| formula | symmetry | case | functional | result |
|---|---|---|---|---|
| VSi$_3$C$_4$ | P3m1 | boron dopant on a carbon site (B$_{\mathrm{C}}$) (site 3 of 4), 1 in 16 | PBEsol | substitution energy E$_{sub}$ 1.27 eV |
| aluminium | Fm$\bar{3}$m | - | AM05 | density of states within about 0.4 eV of the Fermi energy 0.413 states/eV per atom |